When Cr2Rh3Pt4 (C2/m, no. 12) is calculated with TM (remark: not the ground state), the net magnetic moment is 0.40 μB per atom.
When Vac_Co^{0} (8-fold site) in Co5Si3 (P63/mcm, no. 193) (simulation box of 32 atoms) is calculated with GGA-PBEsol, the mean outward shift of the defect site's first shell of neighbours is -0.084 Å and the largest shift of a host atom is 0.101 Å.
We ran HSE06 on CdAtCl (C2, no. 5) and found that its volume is 43.4 Å³ per atom.
We ran LDA on the PdNi2Sn4 (001) surface (C2/m, no. 12) (5.1 Å thick film) (remark: doubtful) and found that its density of states within about 0.2 eV of the Fermi level is 0.658 states/eV per atom.
We ran MS-B86bl on Pd_Ir in LiSr3IrO6 (R-3c, no. 167) (sublattice concentration 1/4) (remark: doubtful: it includes the strain energy of another functional's geometry) and found that its substitution energy is 0.23 eV.
We ran PBEsol+DMFT on GeCr2VSe4S2 (P1, no. 1) and found that its largest lasting moment of a d shell in the paramagnet is 3.094 μB and its largest instantaneous moment of a d shell is 3.345 μB.
We ran r²SCAN on Au substituting for Zn (site 2 of 3) in Sr2Zn4In3Ge (C222) (1 in 12) and found that its lattice constant a is 6.346 Å, its lattice constant b is 6.460 Å, its lattice constant c is 11.33 Å, its mean distance from the doped site to its 4 nearest neighbours is 2.747 Å and its change in volume per atom is 0.453 %.
We ran r²SCAN on Ga_Pt^{0} (site 1 of 3) in Ca2MnPt4Ga3 (P-4m2, no. 115) (simulation box of 30 atoms) and found that its density of states within about 0.4 eV of the Fermi level is 0.422 states/eV per atom, its spin polarisation near the Fermi level is -7.10 %, its net spin moment of the cell is 13.22 μB and its largest spin moment on one atom is 4.125 μB.
We ran HSE06 on a neutral Ta vacancy in TaNb5As2P4 (P1) (48-atom cell) and found that its calculated gap between filled and empty levels is 0.000 eV.
We ran GGA-PBEsol on CaVGe3 (P63/mmc, no. 194) and found that its bulk modulus is 94 GPa.
We ran HSE06 on SrMg8Ir4 (I4/mmm, no. 139) and found that its density of states within about 0.4 eV of the Fermi level is 0.456 states/eV per atom.
When In9GaSnPb (Pmm2, no. 25) is calculated with r²SCAN (remark: doubtful: the k-mesh, or the interpolation on it, may be too coarse), the density of states within about 0.4 eV of the Fermi level is 0.389 states/eV per atom.
When the (110) surface of BaMg3Ga2 (C2/m) (8.8 Å film) is calculated with HSE06, the calculated band gap is 0.00 eV.
We ran HSE06 on EuCa2SnPb3 (C2/c, no. 15) (remark: doubtful: it includes the strain energy of another functional's geometry) and found that its formation energy is -0.48 eV per atom.
When the Au5Ag (10-10) surface (P-62m, no. 189) (4.3 Å thick film) is calculated with r2SCAN+SOC, the density of states within about 0.2 eV of the Fermi level is 0.247 states/eV per atom.
We ran GGA-PBEsol on the HfTa2N (100) surface (P4/nmm, no. 129) (8.1 Å thick film) (remark: doubtful) and found that its density of states within about 0.2 eV of the Fermi level is 0.732 states/eV per atom.
When a neutral Mo vacancy (next to 6 As, 3 Mo and 2 Nb) in NbMo3As6 (Cm) (30-atom cell) is calculated with r²SCAN, the density of states within about 0.4 eV of the Fermi level is 0.402 states/eV per atom.
We ran WC on Ag_Ga in ZnGa2O4 (I41/amd, no. 141) (sublattice concentration 1/8) (remark: doubtful: the moment doesn't fit the electron count, so bands are partly filled on this k-mesh) and found that its net spin moment of the cell is 1.875 μB and its largest spin moment on one atom is 0.660 μB.
When Pb_i^{0} in PbHgZn2Te4 (Pmm2, no. 25) (simulation box of 32 atoms) is calculated with HSE06, the largest shift of a host atom is 2.418 Å.
When Hg6AsP3Cl4 (P1, no. 1) is calculated with HSE06+D3, the energy of mixing from Hg3As2Cl2 and Hg3P2Cl2 in the P-1 structure is 2.645 meV/atom.
We ran r²SCAN on Sr_Ba^{0} in Ba2SrAg6 (P-31m, no. 162) (simulation box of 27 atoms) and found that its density of states within about 0.4 eV of the Fermi level is 0.390 states/eV per atom.
We ran HSE06 on BaHfSe3 (P-1, no. 2) and found that its formation energy is -1.85 eV per atom.
We ran GW (G0W0 from r2SCAN) on YCuO3 (Pbcm, no. 57) and found that its calculated smallest direct gap is 2.895 eV.
We ran HISS+SOC on the Ir2CoGe4 (110) surface (C2/m, no. 12) (9.8 Å thick film) and found that its density of states within about 0.2 eV of the Fermi level is 0.369 states/eV per atom.